Computed values

## Ti2InB (P63/mmc)
DFT (PBEsol) results
density of states within about 0.2 eV of the Fermi energy: 0.618 states/eV per atom
GH: 71.88 GPa
Hill Young's modulus EH: 177.9 GPa
stiffness matrix element C11: 216.5 GPa
stiffness matrix element C12: 76.65 GPa
stiffness matrix element C13: 53.98 GPa